Calculated properties

Q: What does r2SCAN+rVV10 give for a (110) slab of Pd-In compound Pd2In (C2/m, No. 12) (t_film = 14.7 Å)?
A: The electronic density of states near the Fermi level (within about 0.2 eV) is 0.328 states/eV per atom.

Q: What does HSE06 hybrid DFT give for the Ta-Pb compound Ta8Pb (I4/mmm, No. 139) (remark: doubtful: the cell's symmetry or starting geometry may have kept it from a lower structure)?
A: The formation enthalpy is 0.05 eV atom⁻¹.

Q: What does rev-vdW-DF2 give for a two-dimensional crystal of TeS2 (C2, No. 5) (2L)?
A: The average electron effective mass is 0.50 m_e.

Task: estimate the rVV10 result for a film, in (100) orientation, of Mg-La-Y compound MgLaY (around 8 Å in thickness).
Answer: electronic density of states near the Fermi level (within about 0.2 eV) 1.407 states/eV per atom

Task: estimate the r2SCAN+D3(BJ) result for a neutral Ti vacancy (site 1 of 2) in Cu2Ti3O8 (C2/m) (26-atom cell) (remark: not the ground state).
Answer: total spin moment per cell 0.057 Bohr magnetons and maximum local spin moment 0.030 Bohr magnetons

Task: estimate the r2SCAN meta-GGA result for a Cl-on-C substitution in La6In2CO (Fm-3m, No. 225) (1 out of 4).
Answer: lattice constant a 10.39 Å, average of the 6 shortest interatomic distances from the doping site 2.776 Å and relative change in volume per atom 1.433 %

Q: What does r2SCAN meta-GGA give for the Sr2MnTeO6 (100) surface (I4/m, No. 87) (t_film = 11.2 Å) (remark: not the ground state)?
A: The mean nearest-neighbour distance is 2.014 Å, the vertical distance between the film's topmost and bottommost nuclei is 10.35 Å and the shortest interatomic distance is 1.758 Å.

Task: estimate the r2SCAN0 result for a neutral Al antisite on the Ga site in BeGaAlTe4 (beryllium gallium aluminum telluride) (I-4, No. 82) (periodic cell with 35 atoms).
Answer: calculated widest band gap in the vicinity of the Fermi level 2.740 eV and calculated energy gap between occupied and unoccupied states 2.740 eV

Task: estimate the r2SCAN+SOC result for a Mo-on-vanadium substitution in Y-V-Ir compound Y2VIr3 (R-3m, No. 166) (1 out of 4).
Answer: substitution energy 0.67 eV

Q: What does HISS give for Ti2SnPtSe8 (titanium tin platinum selenide) (C2/m, No. 12)?
A: The calculated energy band gap is 0.85 eV.

Task: estimate the HSE06 hybrid DFT result for a (101) slab of CaRuP (calcium ruthenium phosphide) (P4/nmm, No. 129) (t_film = 10.4 Å).
Answer: calculated energy band gap 0.00 eV

Task: estimate the r2SCAN meta-GGA result for a (001) slab of Ta-Ru-Pt compound Ta2RuPt (C2/m, No. 12) (t_film = 9.7 Å).
Answer: mean nearest-neighbour distance 2.679 Å, vertical distance between the film's topmost and bottommost nuclei 7.369 Å and shortest interatomic distance 2.650 Å

Task: estimate the r2SCAN meta-GGA result for a (101) slab of V-Pt-Zn compound V2Pt3Zn (P4/mmm, No. 123) (t_film = 10.6 Å) (remark: doubtful: it includes the strain energy of another functional's geometry).
Answer: surface formation energy 2.24 J m-2

Q: What does DFT-LDA give for a (010) slab of Ba-Al compound Ba2Al (C2/m, No. 12) (t_film = 9.1 Å) (remark: doubtful: it includes the strain energy of another functional's geometry)?
A: The surface formation energy is 0.35 J m-2.

Task: estimate the v2-sregTM result for the Mn-Al compound MnAl2 (Fddd, No. 70).
Answer: electronic density of states near the Fermi level (within about 0.4 eV) 0.601 states/eV per atom, spin polarization around the Fermi energy -59.14 % and maximum local spin moment 1.287 Bohr magnetons

Q: What does WC give for a Nb-on-Al substitution in tau-MnAl (with 25% niobium)?
A: The electronic density of states near the Fermi level (within about 0.4 eV) is 0.794 states/eV per atom, the spin polarization around the Fermi energy is -70.39 %, the total spin moment per cell is 5.996 Bohr magnetons and the maximum local spin moment is 1.567 Bohr magnetons.